Calculations on Sc2Rh3Hg2 in P4/mmm with r²SCAN yield a volume of 18 Å3/atom.
With r2SCAN0, we obtain for Li2BaSiS4 in I-42m a total magnetic moment per atom of 0.0 μB/atom.
Calculations on Zr3Tl2C2 in P-3m1 with r²SCAN yield a mass per unit volume of 9.35 g/cm^3, a cohesive energy of 5.87 eV atom⁻¹ and a density of states at the Fermi level of 0.234 per eV per atom.
With derived from a search for surface states (r2SCAN+rVV10), we obtain for aluminum antimonide (AlSb) a surface-to-bulk band gap ratio (semilocal DFT) of 62 %.